Computed values

Compound	Theory	Remark	Co-N distance in the transition state (breaking bond) [Å]	Magnitude of the transition state's imaginary frequency (rigid slab) [cm-1]	Net Bader charge on the adsorbate in the transition state [e]
Co(CH$_{3}$CH(CH$_{2}$)NC(CH$_{3}$)NCH(CH$_{3}$)CH$_{3}$)* → Co* + CH$_{3}$CH(CH$_{2}$)NC(CH$_{3}$)NCH(CH$_{3}$)CH$_{3}$* on CoAl(110) (mixed Al/Co termination)	rev-vdW-DF2	the program warned about an electronic state; the barrier may be far too high, as the path may not begin at the reactant's lowest pose	2.43	45	-1.27